Calculated properties

Q: What does harmonic transition-state theory on rev-vdW-DF2 give for O2* dissociation to 2 O* on Rh(111) + 1.3 hfac/nm² (1.57 nm² cell, hfac: hexafluoroacetylacetonate) (remark: this method missed its lab check on clean surfaces' barriers)?
A: The log10 of the forward rate constant in s⁻¹ (200 °C) is 11.7, the log10 of the forward rate constant in s⁻¹ (300 °C) is 11.9, the log10 of the forward rate constant in s⁻¹ (400 °C) is 12.1 and the log10 of the backward rate constant in s⁻¹ (300 °C, per site at unit coverages) is -10.6.

Task: estimate the harmonic transition-state theory on r²SCAN+rVV10//rev-vdW-DF2 result for surface AlH(CH3)2 splitting into AlH(CH3) and CH3, all adsorbed, on Al/Rh-terminated RhAl(110) precovered with 11.9 F per nm² (surface cell area 1.01 nm²) (remark: the same calculation in rev-vdW-DF2 missed its lab check on clean surfaces' barriers; the surface itself rearranges; an adsorbed state may be short-lived; it may split as it lands; the layer has a lower arrangement that the search missed; may include a further rebuilding of the surface; may be too fast, as any rise to the separated fragments isn't counted).
Answer: log10 of the forward rate constant in s⁻¹ (200 °C) 10.6, log10 of the forward rate constant in s⁻¹ (300 °C) 11.0 and log10 of the forward rate constant in s⁻¹ (400 °C) 11.3

Q: What does harmonic transition-state theory on rev-vdW-DF2 give for the reaction MoCp(CO)2(NO)* → Mo(cyclo[CCHCHCHCH])(CO)2(NO)* + H* on Mo(110) precovered with 6.8 O per nm² (surface cell area 1.75 nm²) (remark: this method missed its lab check on clean surfaces' barriers; an adsorbed state may be short-lived; the barrier may be too high, as the path starts above the reactants' lowest state; may be too fast, as any rise to the separated fragments isn't counted)?
A: The log10 of the forward rate constant in s⁻¹ (200 °C) is -4.5, the log10 of the forward rate constant in s⁻¹ (300 °C) is -1.3 and the log10 of the forward rate constant in s⁻¹ (400 °C) is 0.9.

Task: estimate the harmonic transition-state theory on r²SCAN+rVV10//rev-vdW-DF2 result for the reaction Ru(cymene)(chd)* → Ru(cyclo[C(CH(CH2)(CH3))CHCHC(CH3)CHCH])(chd)* + H* on Ru(10-15) precovered with 11.8 H per nm² (1.69 nm² cell, chd: 1,3-cyclohexadiene, cymene: p-cymene) (remark: the same calculation in rev-vdW-DF2 missed its lab check on clean surfaces' barriers; an adsorbate's ring lies on the surface, and has nearly left its metal; an adsorbed state may be short-lived; it may split as it lands; the barrier may be far too high, as the path may not begin at the reactant's lowest pose; may be too fast, as any rise to the separated fragments isn't counted).
Answer: log10 of the forward rate constant in s⁻¹ (200 °C) 0.0, log10 of the forward rate constant in s⁻¹ (300 °C) 2.0 and log10 of the forward rate constant in s⁻¹ (400 °C) 3.5

Task: estimate the harmonic transition-state theory on RPBE//rev-vdW-DF2 result for CH3C(CH3)O* → CH3C(CH2)O* + H* on W(110).
Answer: log10 of the forward rate constant in s⁻¹ (200 °C) 8.3, log10 of the forward rate constant in s⁻¹ (300 °C) 9.1, log10 of the forward rate constant in s⁻¹ (400 °C) 9.7, log10 of the backward rate constant in s⁻¹ (300 °C, per site at unit coverages) 2.9 and log10 of the reaction probability per collision from the gas (300 °C) -3.0

Task: estimate the harmonic transition-state theory on RPBE//rev-vdW-DF2 result for the reaction CH3CH2I* → CH3CHI* + H* on Ir(111) precovered with 7.8 CO per nm² (1.03 nm² cell) (remark: the layer rearranges into a higher form than its reference, and a lower one may exist; the barrier may be too high, as the path starts above the reactants' lowest state; the reactant is unbound in this method, so this means little).
Answer: log10 of the forward rate constant in s⁻¹ (200 °C) -9.3, log10 of the forward rate constant in s⁻¹ (300 °C) -5.6 and log10 of the forward rate constant in s⁻¹ (400 °C) -2.9

Task: estimate the harmonic transition-state theory on rev-vdW-DF2 result for Cu(cyclo-CCHCHCHCH)* → Cu* + cyclo-CCHCHCHCH* on Cu(111) (remark: this method missed its lab check on barriers; an adsorbate's ring lies on the surface, and has nearly left its metal).
Answer: log10 of the forward rate constant in s⁻¹ (200 °C) 5.7, log10 of the forward rate constant in s⁻¹ (300 °C) 6.9 and log10 of the forward rate constant in s⁻¹ (400 °C) 7.8

Task: estimate the harmonic transition-state theory on optB88-vdW//rev-vdW-DF2 result for the reaction Zr(CH3CH(CH2)CH3)I3* → ZrI3* + CH3CH(CH2)CH3* on Al-terminated D023-ZrAl3(110) (remark: the same calculation in rev-vdW-DF2 missed its lab check on barriers; close to its periodic image, so may depend on the cell's size).
Answer: log10 of the forward rate constant in s⁻¹ (200 °C) 7.2, log10 of the forward rate constant in s⁻¹ (300 °C) 8.2, log10 of the forward rate constant in s⁻¹ (400 °C) 8.9 and log10 of the backward rate constant in s⁻¹ (300 °C, per site at unit coverages) 8.2

Task: estimate the harmonic transition-state theory on rev-vdW-DF2 result for the reaction Al(CH3)2ClI* → Al(CH3)ClI* + CH3* on Al/Cu-terminated θ-CuAl2(101) (remark: this method missed its lab check on barriers; an earlier saddle may be higher).
Answer: log10 of the forward rate constant in s⁻¹ (200 °C) 4.8, log10 of the forward rate constant in s⁻¹ (300 °C) 6.2, log10 of the forward rate constant in s⁻¹ (400 °C) 7.2 and log10 of the backward rate constant in s⁻¹ (300 °C, per site at unit coverages) 2.8

Task: estimate the harmonic transition-state theory on RPBE//rev-vdW-DF2 result for CHCC* → CH* + C2* on the Al/Cu-terminated η2-CuAl(001) surface, indexed with b < c < a (remark: the surface itself rearranges; a much lower path may exist).
Answer: log10 of the forward rate constant in s⁻¹ (200 °C) -8.6, log10 of the forward rate constant in s⁻¹ (300 °C) -4.8, log10 of the forward rate constant in s⁻¹ (400 °C) -2.1 and log10 of the backward rate constant in s⁻¹ (300 °C, per site at unit coverages) -0.5

Task: estimate the harmonic transition-state theory on r²SCAN+rVV10//rev-vdW-DF2 result for the reaction TaCp(NH)(CO)2* → TaCp(CO)2* + NH* on N-terminated ε-TaN(10-11) (remark: the same calculation in rev-vdW-DF2 missed its lab check on barriers; the barrier may be far too high, as the path may not begin at the reactant's lowest pose; only an estimate, as no saddle converged).
Answer: log10 of the forward rate constant in s⁻¹ (200 °C) 5.6, log10 of the forward rate constant in s⁻¹ (300 °C) 6.9 and log10 of the forward rate constant in s⁻¹ (400 °C) 7.8

Q: What does harmonic transition-state theory on optB88-vdW//rev-vdW-DF2 give for the reaction Ru(C6H6)(chd)* → Ru(C6H6)* + chd* on Al-terminated RuAl(100) precovered with 6.2 CH3 per nm² (1.61 nm² cell, chd: 1,3-cyclohexadiene) (remark: the same calculation in rev-vdW-DF2 missed its lab check on clean surfaces' barriers; the path may rise further; only an estimate, as no saddle converged; may be too fast, as any rise to the separated fragments isn't counted; further bonds break past the saddle)?
A: The log10 of the forward rate constant in s⁻¹ (200 °C) is -36.2, the log10 of the forward rate constant in s⁻¹ (300 °C) is -27.8, the log10 of the forward rate constant in s⁻¹ (400 °C) is -21.9 and the log10 of the reaction probability per collision from the gas (300 °C, if the layer doesn't block it) is -37.2.

Task: estimate the harmonic transition-state theory on r²SCAN+rVV10//rev-vdW-DF2 result for the decomposition of surface-bound SiH2I2 to surface-bound SiH2I and I on Si-terminated PtSi(011) (b < a < c) bearing an Pt precoverage of 17.7 per nm² (surface cell area 1.58 nm²) (remark: the same calculation in rev-vdW-DF2 missed its lab check on clean surfaces' barriers; an adsorbed state may be short-lived; it may split as it lands; the saddle is mainly another motion than the bond's breaking; further bonds break past the saddle).
Answer: log10 of the forward rate constant in s⁻¹ (200 °C) 10.9, log10 of the forward rate constant in s⁻¹ (300 °C) 11.1 and log10 of the forward rate constant in s⁻¹ (400 °C) 11.3

Q: What does harmonic transition-state theory on optB88-vdW//rev-vdW-DF2 give for the reaction Hf(NH2)F4* → HfF4* + NH2* on Hf/N-terminated HfN(100) (remark: the same calculation in rev-vdW-DF2 missed its lab check on barriers)?
A: The log10 of the forward rate constant in s⁻¹ (200 °C) is -1.2, the log10 of the forward rate constant in s⁻¹ (300 °C) is 1.2, the log10 of the forward rate constant in s⁻¹ (400 °C) is 3.0 and the log10 of the backward rate constant in s⁻¹ (300 °C, per site at unit coverages) is 10.1.

Q: What does harmonic transition-state theory on RPBE//rev-vdW-DF2 give for the reaction CN* → C* + N* on Sc/Si-terminated ScSi(010) (axes c < a < b)?
A: The log10 of the forward rate constant in s⁻¹ (200 °C) is -11.3, the log10 of the forward rate constant in s⁻¹ (300 °C) is -7.2 and the log10 of the forward rate constant in s⁻¹ (400 °C) is -4.3.

Q: What does harmonic transition-state theory on r²SCAN+rVV10//rev-vdW-DF2 give for the reaction Ni(CH2CHCH2)(Cp)* → Ni(CH2CHCH2)* + (Cp)* on Al/Ni-terminated NiAl(110) precovered with 10.7 H per nm² (0.94 nm² cell) (remark: the same calculation in rev-vdW-DF2 missed its lab check on clean surfaces' barriers; a lower path may have been missed; DFT didn't follow the whole path; may be too fast, as any rise to the separated fragments isn't counted)?
A: The log10 of the forward rate constant in s⁻¹ (200 °C) is 2.1, the log10 of the forward rate constant in s⁻¹ (300 °C) is 4.0, the log10 of the forward rate constant in s⁻¹ (400 °C) is 5.2 and the log10 of the reaction probability per collision from the gas (300 °C, if the layer doesn't block it) is -7.9.

Q: What does harmonic transition-state theory on optB88-vdW//rev-vdW-DF2 give for the reaction Zr(CH3)2Cp2* → Zr(CH3)Cp2* + CH3* on Si-terminated ZrSi2(021) (axes c < a < b) (remark: the same calculation in rev-vdW-DF2 missed its lab check on barriers; the saddle is mainly another motion than the bond's breaking)?
A: The log10 of the forward rate constant in s⁻¹ (200 °C) is 6.0, the log10 of the forward rate constant in s⁻¹ (300 °C) is 7.2, the log10 of the forward rate constant in s⁻¹ (400 °C) is 8.0, the log10 of the backward rate constant in s⁻¹ (300 °C, per site at unit coverages) is -1.7 and the log10 of the reaction probability per collision from the gas (300 °C) is -0.8.

Task: estimate the harmonic transition-state theory on optB88-vdW//rev-vdW-DF2 result for splitting of CHCHCHCCH* into CHCCH* + C2H2* on the mixed cobalt/silicon-terminated CoSi2(110) surface (remark: the same calculation in rev-vdW-DF2 missed its lab check on barriers).
Answer: log10 of the forward rate constant in s⁻¹ (200 °C) -4.9, log10 of the forward rate constant in s⁻¹ (300 °C) -1.8, log10 of the forward rate constant in s⁻¹ (400 °C) 0.4 and log10 of the backward rate constant in s⁻¹ (300 °C, per site at unit coverages) 4.1

Task: estimate the harmonic transition-state theory on r²SCAN+rVV10//rev-vdW-DF2 result for the reaction cyclo[C(CH2CH3)CH2CH2CHCH]* → EtCpH* + H* on Al-terminated Ni2Al3(10-11) (EtCpH: 1-ethylcyclopentadiene) (remark: the same calculation in rev-vdW-DF2 missed its lab check on barriers).
Answer: log10 of the forward rate constant in s⁻¹ (200 °C) 2.1, log10 of the forward rate constant in s⁻¹ (300 °C) 4.1, log10 of the forward rate constant in s⁻¹ (400 °C) 5.5 and log10 of the backward rate constant in s⁻¹ (300 °C, per site at unit coverages) 2.5

Q: What does harmonic transition-state theory on optB88-vdW//rev-vdW-DF2 give for the reaction NiCp(NO)* → Ni(Cp)* + NO* on Si-terminated NiSi2(111) precovered with 5.2 I per nm² (1.15 nm² cell) (remark: the same calculation in rev-vdW-DF2 missed its lab check on clean surfaces' barriers; an adsorbed state may be short-lived; may be too fast, as any rise to the separated fragments isn't counted)?
A: The log10 of the forward rate constant in s⁻¹ (200 °C) is 8.3, the log10 of the forward rate constant in s⁻¹ (300 °C) is 9.2 and the log10 of the forward rate constant in s⁻¹ (400 °C) is 9.9.

Q: What does harmonic transition-state theory on r²SCAN+rVV10//rev-vdW-DF2 give for the splitting of SiH3CH3* into CH3* and SiH3* on the Mo5Si3(110) surface with silicon as the outermost layer (remark: the same calculation in rev-vdW-DF2 missed its lab check on barriers; it probably has a faster way to split)?
A: The log10 of the forward rate constant in s⁻¹ (200 °C) is -7.0, the log10 of the forward rate constant in s⁻¹ (300 °C) is -3.6, the log10 of the forward rate constant in s⁻¹ (400 °C) is -1.2, the log10 of the backward rate constant in s⁻¹ (300 °C, per site at unit coverages) is -4.7 and the log10 of the reaction probability per collision from the gas (300 °C) is -8.2.

Task: estimate the harmonic transition-state theory on optB88-vdW//rev-vdW-DF2 result for the reaction MoO2Cl2* → MoOCl2* + O* on Si-terminated tetragonal MoSi2(112) precovered with 7.3 H per nm² (1.24 nm² cell) (remark: the same calculation in rev-vdW-DF2 missed its lab check on clean surfaces' barriers; the surface itself rearranges; the layer rearranges into a higher form than its reference, and a lower one may exist; an adsorbed state may be short-lived; it may split as it lands; may be too fast, as any rise to the separated fragments isn't counted).
Answer: log10 of the forward rate constant in s⁻¹ (200 °C) 6.3, log10 of the forward rate constant in s⁻¹ (300 °C) 7.5 and log10 of the forward rate constant in s⁻¹ (400 °C) 8.4

Q: What does harmonic transition-state theory on RPBE//rev-vdW-DF2 give for Al(CH3)2F(ads) → Al(CH3)F(ads) + CH3(ads) on Pt(111) (remark: a bond is so stretched that an adsorbate may be little more than its pieces; further bonds break past the saddle)?
A: The log10 of the forward rate constant in s⁻¹ (200 °C) is 12.1, the log10 of the forward rate constant in s⁻¹ (300 °C) is 12.2, the log10 of the forward rate constant in s⁻¹ (400 °C) is 12.2 and the log10 of the backward rate constant in s⁻¹ (300 °C, per site at unit coverages) is 6.6.

Task: estimate the harmonic transition-state theory on optB88-vdW//rev-vdW-DF2 result for the reaction Al(N(CH3)2)2(EtCp)* → Al(N(CH3)2)2* + (EtCp)* on Al/Ir-terminated IrAl(110) (remark: the same calculation in rev-vdW-DF2 missed its lab check on barriers; an adsorbate's ring lies on the surface, and has nearly left its metal).
Answer: log10 of the forward rate constant in s⁻¹ (200 °C) 7.5, log10 of the forward rate constant in s⁻¹ (300 °C) 8.6 and log10 of the forward rate constant in s⁻¹ (400 °C) 9.4